Mg5SSe4 (No. 71) | DFT-PBEsol | hole effective mass (harmonic mean over directions): 0.565 m0 | Voigt–Reuss–Hill shear modulus: 46.21 GPa | Hill Young's modulus EH: 112.9 GPa | VRH Poisson's ratio: 0.222 | longitudinal sound speed in the polycrystalline material: 5.707 km/s